crystal, space group, functional, 1D u_rms(Ag) at 298 K (r2SCAN+rVV10) [Å]
Ag₃Te₂ (silver telluride), P4̄2₁m, "r2SCAN+rVV10, harmonic", 0.1437